Crystal; Case; Theory; Remark; Result
the aqueous cleavage of the Ge-Ge bond of GeH2(GeH3)-GeH3 (a cluster model of germanium) by water; 2 further explicit waters, in pure water, an alternative to the lowest path found, direct path with no adduct; ωB97M-V/SMD//B3LYP-D4; "this method missed its lab check; rough, as a constrained structure stands in for a saddle; ωB97M-V's barriers for Ge and SiGe are far above those from measured etch rates"; Gibbs free energy barrier at 25 °C (largest rise from the reactants or any preceding minimum) 177.2 kJ mol⁻¹
diamond (C); Mo_C, charge -1, spin 1/2, about D2d symmetry, nucleus: C with 4 C at 1.52 to 1.55 Å, 3.93 Å from the atom with the most spin, mean of 4 alike; PBEsol on HSE06 geometries; -; "carbon-13 contact hyperfine coupling 3.77 MHz; axial component b of the carbon-13 hyperfine tensor (A∥ = a + 2b) 0.74 MHz; Voronoi spin population of the atom 0.005 electrons"